Computed values

- Si₂H₆* → 2 SiH₃* over Cl-covered, Si-terminated CoSi₂(111) at an Cl density of 9.9 nm⁻², 1.12 nm² cell: harmonic transition-state theory on rev-vdW-DF2 (remark: this method missed its lab check on clean surfaces' barriers; the layer has a lower arrangement that the search missed; the surface itself rearranges; the layer rearranges into a higher form than its reference, and a lower one may exist; may include a further rebuilding of the surface; no saddle, and the path may rise further) log10 of the reaction probability per collision from the gas (300 °C, if the layer doesn't block it) -35.7
- amorphous HfO₂ with 6.7 F atoms/nm², N atom (bonded to H and 2 Si, and to Hf of the surface) of intact adsorbed SiMe3(NHSiMe3), coverage 0.84 per nm²: PBEsol ΔSCF on r2SCAN+rVV10 geometries (remark: not checked against measurements; one small patch, and a learned potential made the glass; the surface is metastable, as it has a lower form) core-level N 1s binding-energy shift (relative to N bonded to H and 2 Si in gaseous SiMe3(NHSiMe3)) 0.86 eV
- Co atom dissolved interstitially in amorphous Al₃O₃N, charge +3, Fermi level at mid-gap, mean over cells' lowest sites: HSE06 on r2SCAN geometries (remark: not checked against measurements; a learned potential made the glass) solution energy (against a free Co atom) -0.62 eV
- alpha-Al₂O₃ [R3̄c], Zn–Zr complex (ZnAl–ZrAl), in its lowest form at each charge: HSEsol (remark: its two charges lie on unlike sites or axes; not checked against measurements) transition level above valence band (0/-1) 6.70 eV, pressure coefficient of the transition level's height above the valence band (0/-1) 11 meV/GPa, pressure coefficient of the transition level's depth below the conduction band (0/-1) 38 meV/GPa
- tetragonal PbTiO3 [P4mm], Se on O's site, on the 1b site with 1 Ti neighbours at a mean 1.76 Å: r2SCAN with HSE06 band edges (remark: an unsure finite-size correction) zero phonon line (electron capture at charge +6) 2.23 eV, relaxation energy (electron capture at charge +6) 0.47 eV, mean phonon energy (electron capture at charge +6) 52 meV, lower bound on the Huang Rhys factor (electron capture at charge +6) 8.9, classical barrier to nonradiative capture (electron capture at charge +6) 1.67 eV, emission width at 300 K (electron capture at charge +6) 0.42 eV
- MFM capacitor at 0 V (ferroelectric: Pca21 Hf₀.₅Zr₀.₅O₂ (001), both electrodes: Co-terminated CoSi₂ (001)), 8 cation planes thick, ordered alloy, fluorite-type CoSi2 strained to fit the film, abrupt single-domain model, polarization counted from cubic fluorite: PBEsol in Quantum ESPRESSO on r2SCAN+rVV10 geometries (remark: the same calculation in HSE06 missed its lab check; the electrode is strained by up to 5.1%) electron barrier (interface that the polarization points away from) 1.23 eV, electron barrier (interface that the polarization points toward) 2.71 eV, hole barrier (interface that the polarization points toward) 1.35 eV
- wurtzite AlN [P6₃mc], O–Zr complex (ON–ZrAl), in its lowest form at each charge: DFT-HSE06 (remark: the spin is unsure; not checked against measurements) relaxation volume (charge 0) 8.9 Å³, slope of the formation energy with tensile biaxial strain in the (001) plane (charge 0) -260 meV/%, slope of the formation energy with tensile strain under uniaxial stress along [100] (charge 0, minimum over orientations) -111 meV/%, slope of the formation energy with tensile strain under uniaxial stress along [100] (charge 0, maximum over orientations) -54 meV/%
- Al(N(CH₃)₂)2(acac) adsorbed on the Al/Ru-terminated RuAl(110) surface, acac: acetylacetonate: detailed balance with unit sticking on r2SCAN+rVV10//rev-vdW-DF2 (remark: the same calculation in rev-vdW-DF2 missed its lab check on binding energies; the slab's lower magnetic state isn't used) log10 of the desorption rate constant in s⁻¹ (200 °C) -12.9, log10 of the desorption rate constant in s⁻¹ (300 °C) -6.7, log10 of the desorption rate constant in s⁻¹ (400 °C) -2.4
- (NH₂ + H)/Si(100)-(2×1) (one pair per dimer, all NH₂ on one side of the row), Zr atom (bonded to 4 N, and to N of the surface) of intact adsorbed Zr(NMe2)4, coverage 0.85 per nm²: PBEsol ΔSCF on r2SCAN+rVV10 geometries (remark: not checked against measurements; less sure for a transition metal in a compound) core-level Zr 3d5/2 binding-energy shift (relative to Zr bonded to 4 N in gaseous Zr(NMe2)4) -1.00 eV
- the reaction HI* → H* + I* on Ru(0001) precovered with 1.9 chd per nm², 1.59 nm² cell, chd: 1,3-cyclohexadiene: rev-vdW-DF2 (remark: this method missed its lab check on clean surfaces' barriers; any barrier to entering the layer is left out; the saddle is mainly another motion than the bond's breaking; the top lies below the separated reactants or products) energy of the transition state relative to the gas-phase reactant -0.74 eV
- reaction Rh(hfac)(CO)2(g) + 3/4 Al(CH3)3(g) → Rh(s) + 3/4 Al(hfac)(CH3)2(g) + 1/2 CF3CHO(g) + 1/2 C2H4(g) + 2 CO(g), hfac: hexafluoroacetylacetonate: r2SCAN+rVV10//rev-vdW-DF2 (remark: this method missed its lab check, putting depositions too far uphill) electronic reaction energy 0.46 eV, reaction free energy with each gas at 1 bar (200 °C) -1.01 eV, reaction free energy with each gas at 1 bar (300 °C) -1.29 eV, reaction free energy with each gas at 1 bar (400 °C) -1.57 eV
- cubic diamond (C), Al–Mg complex (AlC–MgC), charge 0, spin 1/2, about Cs symmetry, nucleus: C with 4 C at 1.50 to 1.56 Å, 1.5 Å from the atom with the most spin, mean of 2 alike: r2SCAN on HSE06 geometries (remark: in a test radical the isotropic part was over 25% off the all-electron value) isotropic ¹³C hyperfine coupling a -5.37 MHz, axial ¹³C hyperfine coupling b (A∥ = a + 2b) 1.53 MHz